At the DFT (r2SCAN) level, W2GaC in P63/mmc shows a density of 14.09 g cm⁻³, an average nearest-neighbor distance of 2.275 Å, a lattice parameter along the a axis of 3.058 Å, a unit-cell edge length c of 13.07 Å and an average W-site bond length (3 nearest neighbors) of 2.119 Å. At the DFT (PBEsol) level, intermetallic Ni4Al3 in I4/mmm shows a density of 6.311 g cm⁻³, an average nearest-neighbor distance of 2.414 Å, a lattice parameter along the a axis of 2.975 Å, a unit-cell edge length c of 18.78 Å and an average Ni-site bond length (14 nearest neighbors) of 2.649 Å. According to hybrid DFT (HSE06), Cd4SeSPo2 in Fmm2 has a density of 6.253 g cm⁻³ and an average nearest-neighbor distance of 2.682 Å. At the DFT (r2SCAN) level, intermetallic Pd4Al3Ga3 in Pm (Pm order with 50% unlike pairs) shows a density of 7.425 g cm⁻³, an average nearest-neighbor distance of 2.526 Å, a lattice parameter along the a axis of 5.194 Å, a unit-cell parameter b of 8.441 Å, a unit-cell edge length c of 7.302 Å and a lattice parameter β (conventional cell) of 90.02 °. Experimentally, LaScO3 (perovskite, Pnma) has a density of 5.786 g/cm³ (from unit-cell volume). At the DFT (PBEsol) level, the lanthanum scandium oxide LaScO3 in P2/c shows a density of 5.787 g cm⁻³, an average nearest-neighbor distance of 2.141 Å, a lattice parameter along the a axis of 5.713 Å, a unit-cell parameter b of 7.163 Å, a unit-cell edge length c of 6.514 Å and a lattice parameter β (conventional cell) of 93.40 °. According to DFT (r2SCAN), intermetallic La4ZnAg5 in Amm2 has a density of 7.420 g cm⁻³, an average nearest-neighbor distance of 2.935 Å, a lattice parameter along the a axis of 4.767 Å, a unit-cell parameter b of 3.795 Å, a unit-cell edge length c of 28.71 Å and an average Zn-site bond length (3 nearest neighbors) of 2.666 Å. According to DFT (r2SCAN), intermetallic Sc2RuPt in Fm-3m has a density of 9.495 g cm⁻³, an average nearest-neighbor distance of 2.799 Å, a lattice parameter along the a axis of 6.464 Å and an average Pt-site bond length (8 nearest neighbors) of 2.799 Å. According to DFT (r2SCAN), TaNbN2 in Pm (Pm order with 33% unlike pairs) has a density of 10.96 g cm⁻³, an average nearest-neighbor distance of 2.082 Å, a lattice parameter along the a axis of 9.033 Å, a unit-cell parameter b of 2.912 Å, a unit-cell edge length c of 10.44 Å and a lattice parameter β (conventional cell) of 90.00 °. According to DFT (PBEsol), intermetallic MnNi7 in Cmmm has a density of 9.120 g cm⁻³, an average nearest-neighbor distance of 2.449 Å, a lattice parameter along the a axis of 4.928 Å, a unit-cell parameter b of 9.874 Å, a unit-cell edge length c of 3.486 Å and an average Ni-site bond length (12 nearest neighbors) of 2.465 Å. At the DFT (r2SCAN) level, In3B2SbAs4 in Imm2 shows a density of 5.669 g cm⁻³, an average nearest-neighbor distance of 2.388 Å, a lattice parameter along the a axis of 3.890 Å, a unit-cell parameter b of 3.973 Å, a unit-cell edge length c of 29.85 Å and an average Sb-site bond length (2 nearest neighbors) of 2.346 Å. According to DFT (r2SCAN), the palladium indium tin oxide PdIn2SnO6 in R3 has a density of 7.257 g cm⁻³, an average nearest-neighbor distance of 2.104 Å, a lattice parameter along the a axis of 5.474 Å, a unit-cell edge length c of 14.57 Å and an average Pd-site bond length (6 nearest neighbors) of 2.236 Å. According to hybrid DFT (HSE06), the barium strontium oxide BaSr2O3 in C2/c has a density of 5.407 g cm⁻³, an average nearest-neighbor distance of 2.573 Å, a lattice parameter along the a axis of 6.486 Å, a unit-cell parameter b of 11.22 Å, a unit-cell edge length c of 6.454 Å and a lattice parameter β (conventional cell) of 109.4 °. According to DFT (PBEsol), the indium copper antimonide In2CuSb in Amm2 has a density of 6.888 g cm⁻³, an average nearest-neighbor distance of 2.608 Å, a lattice parameter along the a axis of 4.215 Å, a unit-cell parameter b of 4.979 Å, a unit-cell edge length c of 9.534 Å and an average Cu-site bond length (6 nearest neighbors) of 2.623 Å. At the DFT (PBEsol) level, intermetallic TiMn in P4/nmm shows a density of 6.437 g cm⁻³, an average nearest-neighbor distance of 2.472 Å, a lattice parameter along the a axis of 2.737 Å, a unit-cell edge length c of 7.080 Å and an average Ti-site bond length (14 nearest neighbors) of 2.876 Å. At the hybrid DFT (HSE06) level, the lead aluminum niobium oxide Pb2AlNbO6 in Fm-3m (+1.2% uniaxial strain along [110]) shows a density of 8.683 g cm⁻³, an average nearest-neighbor distance of 2.103 Å, a minimum first-shell distance around Al of 1.917 Å, a maximum distance from Al to its first-shell neighbors of 1.945 Å and a ⟨ε⊥⟩ of -0.315 %. According to DFT (r2SCAN), the yttrium titanium bromide YTiBr6 in Fm-3m has a density of 3.353 g cm⁻³, an average nearest-neighbor distance of 2.596 Å, a lattice parameter along the a axis of 10.69 Å and an average Br-site bond length (2 nearest neighbors) of 2.672 Å.